crystal	symmetry	system	method	remark	ΔEf [eV]
La2Y3LuO9	P3m1	neutral Y vacancy (site 3 of 3), 45-atom cell, from the pure elements	PBEsol	-	12.70
LiAgAl2S4	I-42m	neutral Al-on-Ag antisite, 40-atom cell, from the pure elements	AM05	doubtful: it includes the strain energy of another functional's geometry	1.92